Computed values

## Ta5V (space group P4/mmm), +3% uniaxial strain along [110]
r2SCAN results
min. optical phonon freq. at Γ (imag. as negative): 52.05 cm-1

## L12 trinickel aluminide, +1.2% biaxial strain in the (110) plane
HISS results
min. optical phonon freq. at Γ (imag. as negative): 213.5 cm-1

## zirconia (space group Pca2_1), -1% biaxial strain in the (010) plane
PBEsol results
min. optical phonon freq. at Γ (imag. as negative): 126.8 cm-1
ε∞ (isotropic average): 5.534
direction-averaged n(0): 2.352
observed: unstrained ZrO2 (phase not stated): refractive index = 2.05 (at 525 nm, approximate, for 500-550 nm); unstrained ZrO2 (tetragonal, P42/nmc): electronic permittivity = 4.9 (orientation average)

## Ga5Al3Sb4As4 (space group Amm2), +1.5% uniaxial strain along [100]
PBEsol results
min. optical phonon freq. at Γ (imag. as negative): 47.90 cm-1

## Cu3Co4Ge2 (space group P-3m1)
PBEsol results
min. optical phonon freq. at Γ (imag. as negative): 96.75 cm-1

## ordered Hf0.5Ti0.5O2 (space group I4_1md)
r2SCAN results
min. optical phonon freq. at Γ (imag. as negative): 56.94 cm-1

## MgIn2Cl4 (space group C2/m)
LDA results
min. optical phonon freq. at Γ (imag. as negative): 38.68 cm-1

## Pb3P4 (space group P-43m)
LDA results
min. optical phonon freq. at Γ (imag. as negative): 55.80 cm-1

## Heusler TiCu2Al, +3% uniaxial strain along [110]
HSE06 results
min. optical phonon freq. at Γ (imag. as negative): 135.3 cm-1

## BaSrMgAs2 (space group Cmc21), at 1 GPa
r2SCAN results
min. optical phonon freq. at Γ (imag. as negative): 65.08 cm-1
ε∞ (isotropic average): 7.768
direction-averaged n(0): 2.787

## SrNi2Si2 (space group I4/mmm), -3.6% biaxial strain in the (001) plane, other dimensions held
r2SCAN results
min. optical phonon freq. at Γ (imag. as negative): 157.3 cm-1

## LuOH (space group R-3m)
HSE06 results
min. optical phonon freq. at Γ (imag. as negative): 96.24 cm-1